DFT results

Calculations on a neutral Cu-on-Ga antisite (3-fold site) in Zr2Cu2Ga3 (space group P21/m) (28-atom cell, from the pure elements) with PET-OMAD-S (machine-learned potential) yield a formation energy of 1.10 eV.
With PBEsol+DMFT, we obtain for V2Mn3Al (space group P4/mmm) a theoretical band gap of 0.00 eV.
Calculations on Sn substituting for Bi (next to 4 Au and 6 Sb) in In3Au4Sb3Bi2 (space group Cm) (1 in 6) with GGA-PBEsol yield a substitution energy of -0.09 eV.
Calculations on the (010) surface of Sc2HfNiCu2Al3 (space group Amm2) (12.0 Å film) with r²SCAN yield a density of states within about 0.2 eV of the Fermi level of 0.596 states/eV per atom.
With TM, we obtain for an As_C center (5-fold site) in rhombohedral Al₄C₃ (space group R3̄m) (substituted fraction x = 1/27) (remark: doubtful: it includes the strain energy of another functional's geometry) a substitution energy of 2.82 eV.
Calculations on Ta₂NbSiC₄ (112̄0) (space group P3m1) (4.9 Å thick layer) with HSE yield a density of states within about 0.2 eV of the Fermi level of 0.163 states/eV per atom.
With HSE, we obtain for Hf₆CuAs₂ (101̄0) (space group P6̄2m) (6.3 Å thick layer) a theoretical band gap of 0.00 eV.
Calculations on Co substituting for Ru (site 2 of 2) in NbRu3 (space group I4/mmm) (1 in 24) with GGA-PBEsol yield a substitution energy of -0.04 eV.
With HISS, we obtain for Sc₆ZnTe₂ (101̄0) (space group P6̄2m) (13.3 Å thick layer) a density of states within about 0.2 eV of the Fermi level of 0.646 states/eV per atom.
Calculations on IrCoGe₂ (space group Fm3̄m) with PET-OMat-S (machine-learned potential) yield a longitudinal speed of sound in a polycrystal of 3.984 km/s, a transverse speed of sound in a polycrystal of 1.300 km/s and an elastic Debye temperature of 182.4 K.
With HSE, we obtain for vanadium on the Ti site in Sc₃Ti₂TaN₆ (space group C2/m) (substituted fraction x = 1/6) a density of states within about 0.4 eV of the Fermi level of 0.228 states/eV per atom, a spin polarisation near the Fermi level of 2.27 % and a net spin moment of the cell of 2.187 μB.
With r²SCAN, we obtain for Fe5AlSi4 (space group P4/mmm) a density of states within about 0.2 eV of the Fermi level of 0.230 states/eV per atom.
With r²SCAN, we obtain for a Bi_Mg center in orthorhombic MgGeN₂ (space group Pna2₁) (substituted fraction x = 1/8) a substitution energy of 6.45 eV.
Calculations on a Ru_V⁰ center in VRu₃Si₂ (space group P4/mmm) (supercell of 24 atoms) with r2SCAN+rVV10 yield a density of states within about 0.4 eV of the Fermi level of 0.336 states/eV per atom, a spin polarisation near the Fermi level of 13.82 %, a net spin moment of the cell of 1.491 μB and a largest spin moment on one atom of 0.845 μB.
With HSE, we obtain for a Sn_Sc center in Sc₆MoO₁₂ (space group R3̄) (substituted fraction x = 1/18) a lattice constant a of 9.255 Å, a lattice constant c of 8.703 Å, a mean distance from the doped site to its 6 nearest neighbours of 2.089 Å and a change in volume per atom of 0.242 %.
With WC, we obtain for Sc₃Pd₇ (space group C2/m) a density of states within about 0.2 eV of the Fermi level of 0.334 states/eV per atom.
Calculations on a Teᵢ⁰ center in Hg₂Zn₃Se₂Te₃ (space group Cm) (30-atom supercell, elemental reference states) with r²SCAN yield a formation energy of 2.15 eV.
Calculations on a V_Sb⁰ center (next to 1 Ga and 3 In) in In₃GaP₂Sb₂ (space group Pm) (32-atom supercell, elemental reference states) with r2SCAN+D3(BJ)+SOC (remark: doubtful: it includes the strain energy of another functional's geometry) yield a formation energy of 1.35 eV.
Calculations on the (10-10) surface of Pt3Pd2Cu (space group P-3m1) (7.1 Å film) with r²SCAN yield a work function of 5.27 eV.
With HSE, we obtain for Ni₂Cu₇ (space group P6̄2m) a density of states within about 0.4 eV of the Fermi level of 0.321 states/eV per atom.
Experimentally, Fe (phase not stated) has a mean surface energy of 2.08 J/m² (at melting point). With rMS-RPBEl, we obtain for Fe (111) (space group Fm3̄m) (5.9 Å thick layer) (remark: doubtful) a surface energy of 2.36 J/m².
With PBEsol+DMFT, we obtain for TaRh (001) (space group P4/nmm) (6.0 Å thick layer) a largest lasting moment of a d shell in the paramagnet of 0.020 μB, a largest instantaneous moment of a d shell of 1.264 μB and a mass enhancement of the quasiparticles of 1.023.
With SevenNet-0 (machine-learned potential), we obtain for BaPdZn₂ (space group Cmcm) (remark: doubtful: it relaxed to a cell whose proportions differ from the given one's by over 8%) a lowest optical phonon at the zone centre (negative if imaginary) of 34.36 cm⁻¹.
With HSE12, we obtain for Cu2HgGeTeS3 (space group Cm) a median energy of the optical transitions of 4.861 eV.
With rev-vdW-DF2, we obtain for a Li_Mn center in MnAl₁₂ (space group Im3̄) (substituted fraction x = 1/4) a density of states within about 0.4 eV of the Fermi level of 0.356 states/eV per atom.
Calculations on CaHf₃N₄ (space group P6₃/mmc) with r²SCAN yield a density of states within about 0.4 eV of the Fermi level of 0.233 states/eV per atom.
Calculations on the (100) surface of SrScAs (space group P4/nmm) (6.4 Å film) with HSE yield an ionization energy of 3.22 eV.
With mBEEF, we obtain for Hf₂AgS₄ (space group Fd3̄m) a density of states within about 0.4 eV of the Fermi level of 0.383 states/eV per atom.
With r2SCAN+SOC, we obtain for Ca₂Pd₂Ag (100) (space group Immm) (6.7 Å thick layer) a density of states within about 0.2 eV of the Fermi level of 0.463 states/eV per atom.
With r²SCAN, we obtain for a Ga_Ge⁰ center in LaRh₂GaGe (space group I4mm) (supercell of 25 atoms) a density of states within about 0.4 eV of the Fermi level of 0.472 states/eV per atom.
Calculations on Co substituting for Cr in CrPtPdNi (space group F222) (1 in 8) with r²SCAN (remark: doubtful) yield a density of states within about 0.4 eV of the Fermi level of 0.930 states/eV per atom, a spin polarisation near the Fermi level of 4.38 %, a net spin moment of the cell of 0.656 μB and a largest spin moment on one atom of 3.128 μB.
With HSE, we obtain for ZnMoN₂ (112̄0) (space group P6₃mc) (5.8 Å thick layer) an ionization energy of 3.95 eV.